Simulation summary

[HSE06-D3(BJ)//r2SCAN+rVV10] hydroxylated (101) face of α-cristobalite (SiO2) bearing 4.9 Q³ silanols per nm², etch step (*O)3Ti(OH) + HCl(g) → (*O)3TiCl + H2O(g) (HCl replacing OH; Ti in place of the reacting Si atom), A_cell = 1.63 nm² (remark: the saddle covers only a later part of the step): calculated gap of the thin slab with its surface states (at the transition state) = 5.57 eV